At the PBE0-D3(BJ)//ωB97X-D3(BJ) level, the gas-phase ion-pair formation e⁻ + AlH2(tBu) → AlH(tBu)⁺ + H⁻ + e⁻ (remark: not checked against measurements) shows a thermochemical onset at 0 K of 9.20 eV.
At the CCSD(T)//ωB97X-D3(BJ) level, dissociative ionization of gaseous AlCl2 into AlCl + Cl⁺ + 2 e⁻ by electron impact (remark: not checked against measurements) shows a thermochemical onset at 0 K of 15.85 eV.
At the B2GP-PLYP-D3(BJ)//ωB97X-D3(BJ) level, the gas-phase dissociative ionization e⁻ + MoCp2Me → MoCp2⁺ + CH3 + 2 e⁻ (remark: not checked against measurements) shows a thermochemical onset at 0 K of 7.81 eV.
At the CCSD(T)//ωB97X-D3(BJ) level, the GeBr2I⁺ + Br + 2e⁻ channel in electron ionization of gaseous GeBr3I (remark: not checked against measurements) shows a thermochemical onset at 0 K of 10.89 eV.
According to CCSD(T)//ωB97X-D3(BJ), the gas-phase dissociative electron attachment e⁻ + CoF2(NH2) → CoF2⁻ + NH2 (remark: not checked against measurements; spin-contaminated) has a thermochemical onset at 0 K of -0.17 eV.
At the r²SCAN-D4//ωB97X-D3(BJ) level, the Zn(NSi2H6)⁺ + Cl + 2e⁻ channel in electron ionization of gaseous ZnCl(NSi2H6) (remark: not checked against measurements) shows a thermochemical onset at 0 K of 12.80 eV.
According to PBE0-D3(BJ)//ωB97X-D3(BJ), the gas-phase dissociative ionization e⁻ + Nb(OMe)3 → Nb(OMe)2⁺ + OCH3 + 2 e⁻ (remark: not checked against measurements) has a thermochemical onset at 0 K of 10.52 eV.
According to ωB97M-V//ωB97X-D3(BJ), the gas-phase dissociative electron attachment e⁻ + GaMe2(nPr) → GaMe2 + nPr⁻ (remark: not checked against measurements) has a thermochemical onset at 0 K of 3.12 eV.
According to ωB97M-V//ωB97X-D3(BJ), the gas-phase dissociative electron attachment e⁻ + TaF5(OMe2) → TaF4(OMe2) + F⁻ (remark: not checked against measurements) has a thermochemical onset at 0 K of 2.95 eV.
At the r²SCAN-D4//ωB97X-D3(BJ) level, the gas-phase dissociative ionization e⁻ + Hf(MeCp)(NMe2) → Hf(MeCp)⁺ + NMe2 + 2 e⁻ (remark: not checked against measurements; a ground state's spin is unsure) shows a thermochemical onset at 0 K of 9.53 eV.
At the B2GP-PLYP-D3(BJ)//ωB97X-D3(BJ) level, the gas-phase ion-pair formation e⁻ + Hguan → (CH3)2CHNHC(N(CH3)2)NC(CH3)2⁺ + H⁻ + e⁻ (parent molecule: N,N'-diisopropyl-N'',N''-dimethylguanidine) (remark: not checked against measurements) shows a thermochemical onset at 0 K of 7.36 eV.
At the r²SCAN-D4//ωB97X-D3(BJ) level, the gas-phase dissociative electron attachment e⁻ + MnCl(CO) → Mn(CO)⁻ + Cl (remark: not checked against measurements) shows a thermochemical onset at 0 K of 4.07 eV.
At the r²SCAN-D4//ωB97X-D3(BJ) level, the gas-phase electron-impact dissociative ionization RuH(CO)3 + e⁻ → CO⁺ + RuH(CO)2 + 2e⁻ (remark: not checked against measurements) shows a thermochemical onset at 0 K of 15.65 eV.
According to CCSD(T)//ωB97X-D3(BJ), dissociative ionization of gaseous BrO2 into BrO + O⁺ + 2 e⁻ by electron impact (remark: not checked against measurements) has a thermochemical onset at 0 K of 15.59 eV.
At the B2GP-PLYP-D3(BJ)//ωB97X-D3(BJ) level, non-resonant production of the fragment ion pair Zn⁺ + OAc⁻ by electron impact on gaseous Zn(OAc) (remark: not checked against measurements) shows a thermochemical onset at 0 K of 8.18 eV.
According to PBE0-D3(BJ)//ωB97X-D3(BJ), the gas-phase dissociative ionization e⁻ + GeMe(NH2)2 → Ge(NH2)2 + CH3⁺ + 2 e⁻ (remark: not checked against measurements) has a thermochemical onset at 0 K of 11.09 eV.
According to PBE0-D3(BJ)//ωB97X-D3(BJ), the gas-phase dissociative ionization e⁻ + MeCHO → CH3CO + H⁺ + 2 e⁻ (parent molecule: acetaldehyde) has a thermochemical onset at 0 K of 17.29 eV.
At the ωB97M-V//ωB97X-D3(BJ) level, gas-phase F⁺ formation via e⁻ + MnF → Mn + F⁺ + 2e⁻ (remark: not checked against measurements) shows a thermochemical onset at 0 K of 21.83 eV.
At the r²SCAN-D4//ωB97X-D3(BJ) level, dissociative electron attachment to gas-phase InH2(NH3) giving InH(NH3)⁻ (a weakly bound complex of fragments) + H (remark: not checked against measurements) shows a thermochemical onset at 0 K of 1.54 eV.
According to r²SCAN-D4//ωB97X-D3(BJ), the gas-phase dissociative ionization e⁻ + WClBr4 → WClBr3⁺ + Br + 2 e⁻ (remark: not checked against measurements) has a thermochemical onset at 0 K of 9.95 eV.
At the PBE0-D3(BJ)//ωB97X-D3(BJ) level, the electron-attachment-induced fragmentation of vapor-phase SiHCl into SiH⁻ and neutral Cl (remark: not checked against measurements) shows a thermochemical onset at 0 K of 3.04 eV.
According to r²SCAN-D4//ωB97X-D3(BJ), the gas-phase dissociative electron attachment e⁻ + Ti(OMe)4 → Ti(OMe)3 + OCH3⁻ (remark: not checked against measurements) has a thermochemical onset at 0 K of 2.66 eV.
According to PBE0-D3(BJ)//ωB97X-D3(BJ), the gas-phase dissociative ionization e⁻ + CH2Cl → CHCl⁺ + H + 2 e⁻ (remark: not checked against measurements) has a thermochemical onset at 0 K of 13.49 eV.
According to PBE0-D3(BJ)//ωB97X-D3(BJ), the gas-phase dissociative ionization e⁻ + B(vinyl)2 → B(vinyl)⁺ + C2H3 + 2 e⁻ (remark: not checked against measurements) has a thermochemical onset at 0 K of 12.69 eV.